First-principles data

1. (001)Ge/GeO2 structure, Ge atom (bonded to 1 F at 1.73 Å, 1 O at 1.74 Å and 2 Ge at 2.43 to 2.47 Å; bonded to the added F; 0.9 Å into the Ge from the interface) at a Ge dangling bond (backed by two Ge and one O) with added F (charge 0; 0.1 Å into the Ge from the interface) in a stack: HSE06 (remark: one small model of the interface) IAO partial charge on Ge in the ground state 1.00 e